Computed values

With PET-OMat-S+D3(BJ) (machine-learned potential), we obtain for monoclinic CuSe₂Cl in P2₁/c a volume of 22.6 Å³ per atom.
Calculations on Ta3Cr in P4/mmm with optPBE-vdW yield a volume of 16.7 Å³ per atom.
Calculations on Sc2CoAl3 in P63/mmc with HSE06 yield a density of states within about 0.4 eV of the Fermi level of 0.372 states/eV per atom.
With PBEsol, we obtain for the La_Sr defect in monoclinic intermetallic SrPdIn₄ in P2₁/m (substituted fraction x = 1/4) a density of states within about 0.4 eV of the Fermi level of 0.376 states/eV per atom.
With HSE12, we obtain for the (100) facet of tetragonal AgCl (silver chloride) in P4₂/mnm (thickness t = 10.6 Å) a calculated smallest direct gap of 3.125 eV. In the lab, bulk AgCl (Fm-3m) shows a smallest direct gap of 5.15 eV.
With TM, we obtain for orthorhombic intermetallic LaPd in Pnma a density of states within about 0.4 eV of the Fermi level of 0.780 states/eV per atom.
With HSE06, we obtain for the (100) surface of Na2UO4 in Pbam (14.2 Å film) a calculated band gap of 3.60 eV.
With PBEsol+D3, we obtain for BaLaNO in R3m (remark: doubtful: it includes the strain energy of another functional's geometry) a formation energy of -1.96 eV per atom.
Calculations on the (110) facet of tetragonal Zr₂TiNbN₄ (zirconium titanium niobium nitride) in P4mm (thickness t = 6.7 Å) with r2SCAN+SOC (remark: doubtful) yield a density of states within about 0.2 eV of the Fermi level of 0.424 states/eV per atom.
Calculations on a neutral V vacancy in VWCr2 in Fm-3m (32-atom cell, from the pure elements) with PBEsol yield a formation energy of 4.57 eV.
Calculations on Sc4GeO8 in C2/m with HSE06 yield a volume of 11.9 Å³ per atom.
Calculations on the S_O defect (next to 2 Nb and 1 V) in monoclinic VNbO₄ (vanadium niobium oxide) in P2/c (substituted fraction x = 1/16) with PBEsol yield a density of states within about 0.4 eV of the Fermi level of 0.411 states/eV per atom, a spin polarisation near the Fermi level of 92.26 %, a net spin moment of the cell of 8 μB and a largest spin moment on one atom of 1.462 μB.
Calculations on orthorhombic ordered Ba₀.₅Sr₀.₅Cu₃O₄ in Immm with MACE-MPA-0 (machine-learned potential) yield a shear modulus (Hill average) of 36.58 GPa, a Young's modulus (Hill average) of 94.16 GPa, a highest zone-centre vibration of the computed cell of 540.0 cm⁻¹, an energy of mixing from BaCu3O4 and SrCu3O4 in the Cmmm structure of 3.205 meV/atom, a Poisson's ratio (Hill average) of 0.287 and a longitudinal speed of sound in a polycrystal of 4.875 km/s.
Calculations on Sc2Ta5VRu8 in I4/mmm with PET-OMat-S (machine-learned potential) yield a formation energy of -0.43 eV per atom.
Calculations on tetragonal intermetallic CrPt₅ in P4/mmm with r2SCAN yield a lattice constant a of 2.768 Å, a lattice constant c of 11.75 Å, a density of 18.94 g/cm³, a mean distance to the nearest neighbour of 2.716 Å and a shortest distance between two atoms of 2.664 Å.
Calculations on monoclinic ordered W₀.₈Mo₀.₂S₁.₄Se₀.₆ in Cm with LDA yield a calculated band gap of 0.97 eV.